When W diffusion along the Σ11 (113)[1-10] symmetric tilt grain boundary in bcc Mo is calculated with RPBE (remark: the same calculation in r2SCAN missed its lab check), the energy of the substitutional W above the most stable state of W there is 0.00 eV and the energy of the W interstitial or interstitialcy above the most stable state of W there is 1.11 eV.